DFT results

PBEsol on r2SCAN+rVV10 geometries run on perovskite-phase CaTiO3 with La occupying 1 of the Ca sites and Al occupying 1 of the Ti sites in 8 formula units, one quasirandom arrangement, vanishing stress tensor, sp. gr. P1, pseudocubic directions labeled so that a ≤ b ≤ c (remark: not checked against measurements) finished: mean Born effective charge of Ca along a = 2.48 e, mean Born effective charge of Ca along b = 2.47 e, mean Born effective charge of Ca along c = 2.53 e, mean Born effective charge of La along a = 4.06 e, mean Born effective charge of La along b = 4.31 e, mean Born effective charge of La along c = 3.92 e
PBEsol on r2SCAN+rVV10 geometries run on perovskite CaTiO3, (110) film clamped to the lattice of SrRuO3, space group Pna21, pseudocubic axes a ≤ b (remark: not checked against measurements) finished: mean Born effective charge of Ca along a = 2.44 e, mean Born effective charge of Ca along b = 2.44 e, mean Born effective charge of Ca along c = 2.47 e, mean Born effective charge of Ti along a = 6.78 e, mean Born effective charge of Ti along b = 6.78 e, mean Born effective charge of Ti along c = 6.03 e
PBEsol on r2SCAN+rVV10 geometries run on Ti-site-substituted CaTiO3 in the perovskite structure (3 Hf per 8 f.u.), one quasirandom arrangement, vanishing stress tensor, sp. gr. P1, pseudocubic directions labeled so that a ≤ b ≤ c (remark: not checked against measurements) finished: mean Born effective charge of Ca along a = 2.40 e, mean Born effective charge of Ca along b = 2.46 e, mean Born effective charge of Ca along c = 2.44 e, mean Born effective charge of Hf along a = 5.80 e, mean Born effective charge of Hf along b = 6.34 e, mean Born effective charge of Hf along c = 5.92 e
PBEsol on r2SCAN+rVV10 geometries run on Ta-substituted CaTiO3 perovskite (2 Ta replacing Ti, 1 Ca vacancy, 8-f.u. cell), most stable configuration found, fully relaxed, P1 symmetry, pseudocubic a ≤ b ≤ c (remark: not checked against measurements) finished: mean Born effective charge of Ca along a = 2.42 e, mean Born effective charge of Ca along b = 2.42 e, mean Born effective charge of Ca along c = 2.48 e, mean Born effective charge of Ta along a = 7.60 e, mean Born effective charge of Ta along b = 7.64 e, mean Born effective charge of Ta along c = 7.81 e
PBEsol on r2SCAN+rVV10 geometries run on Ga-substituted CaTiO3 perovskite (2 Ga replacing Ti, 1 O vacancy, 8-f.u. cell), cell relaxed to zero stress, most favorable configuration found, in space group Pm, pseudocubic coordinate system with a ≤ b ≤ c (remark: not checked against measurements) finished: mean Born effective charge of Ca along a = 2.40 e, mean Born effective charge of Ca along b = 2.41 e, mean Born effective charge of Ca along c = 2.48 e, mean Born effective charge of Ti along a = 6.47 e, mean Born effective charge of Ti along b = 6.37 e, mean Born effective charge of Ti along c = 6.95 e
PBEsol on r2SCAN+rVV10 geometries run on perovskite CaZrO3, (110) film at -2% biaxial strain, space group Pnma, pseudocubic axes a ≤ b (remark: not checked against measurements) finished: mean Born effective charge of Ca along a = 2.45 e, mean Born effective charge of Ca along b = 2.45 e, mean Born effective charge of Ca along c = 2.33 e, mean Born effective charge of Zr along a = 5.83 e, mean Born effective charge of Zr along b = 5.83 e, mean Born effective charge of Zr along c = 5.76 e
PBEsol on r2SCAN+rVV10 geometries run on rock-salt MgO with 2 Ca for Mg in 16 formula units, one quasi-random cell, stress-free, space group Fmmm, pseudocubic axes a ≤ b ≤ c (remark: not checked against measurements) finished: mean Born effective charge of Ca along a = 2.31 e, mean Born effective charge of Ca along b = 2.31 e, mean Born effective charge of Ca along c = 2.28 e, mean Born effective charge of Mg along a = 1.99 e, mean Born effective charge of Mg along b = 1.99 e, mean Born effective charge of Mg along c = 2.00 e
PBEsol on r2SCAN+rVV10 geometries run on Ti-site-substituted CaTiO3 in the perovskite structure (1 Ge per 8 f.u.), relaxed to zero stress, P-1 symmetry, referred to the pseudocubic cell with a ≤ b ≤ c (remark: not checked against measurements) finished: mean Born effective charge of Ca along a = 2.43 e, mean Born effective charge of Ca along b = 2.46 e, mean Born effective charge of Ca along c = 2.46 e, mean Born effective charge of Ti along a = 6.85 e, mean Born effective charge of Ti along b = 6.83 e, mean Born effective charge of Ti along c = 6.81 e
PBEsol on r2SCAN+rVV10 geometries run on Ca3Zr2O7 member of the Ruddlesden-Popper homologous series, (001) film at +2% biaxial strain, space group Cmc21, the ideal Ruddlesden-Popper cell's axes a ≤ b (remark: not checked against measurements) finished: mean Born effective charge of Ca along a = 2.37 e, mean Born effective charge of Ca along b = 2.37 e, mean Born effective charge of Ca along c = 2.48 e, mean Born effective charge of Zr along a = 5.70 e, mean Born effective charge of Zr along b = 5.70 e, mean Born effective charge of Zr along c = 5.22 e
PBEsol on r2SCAN+rVV10 geometries run on Ruddlesden-Popper Sr3Ti2O7 with Sr-site Ca substitution (x = 2/2 per formula unit), lowest arrangement found, stress-free, space group Cc, the ideal Ruddlesden-Popper cell's axes a ≤ b (remark: not checked against measurements) finished: mean Born effective charge of Ca along a = 2.33 e, mean Born effective charge of Ca along b = 2.33 e, mean Born effective charge of Ca along c = 2.93 e, mean Born effective charge of Sr along a = 2.46 e, mean Born effective charge of Sr along b = 2.46 e, mean Born effective charge of Sr along c = 2.55 e
PBEsol on r2SCAN+rVV10 geometries run on perovskite polymorph of CaTiO3, P21/c phase, (111) film, biaxial strain of -2%, a ≤ b ≤ c in pseudocubic notation (remark: not checked against measurements) finished: mean Born effective charge of Ca along a = 2.40 e, mean Born effective charge of Ca along b = 2.45 e, mean Born effective charge of Ca along c = 2.45 e, mean Born effective charge of Ti along a = 7.04 e, mean Born effective charge of Ti along b = 6.92 e, mean Born effective charge of Ti along c = 6.92 e
PBEsol on r2SCAN+rVV10 geometries run on Ti-site-substituted CaTiO3 in the perovskite structure (1 Si per 8 f.u.), relaxed to zero stress, P-1 symmetry, referred to the pseudocubic cell with a ≤ b ≤ c (remark: not checked against measurements) finished: mean Born effective charge of Ca along a = 2.44 e, mean Born effective charge of Ca along b = 2.47 e, mean Born effective charge of Ca along c = 2.47 e, mean Born effective charge of Ti along a = 6.85 e, mean Born effective charge of Ti along b = 6.82 e, mean Born effective charge of Ti along c = 6.81 e
PBEsol on r2SCAN+rVV10 geometries run on Ruddlesden-Popper Ca2TiO4, (001) film at -2% biaxial strain, space group Pbca, the ideal Ruddlesden-Popper cell's axes a ≤ b (remark: not checked against measurements) finished: mean Born effective charge of Ca along a = 2.31 e, mean Born effective charge of Ca along b = 2.31 e, mean Born effective charge of Ca along c = 2.75 e, mean Born effective charge of Ti along a = 6.96 e, mean Born effective charge of Ti along b = 6.96 e, mean Born effective charge of Ti along c = 5.11 e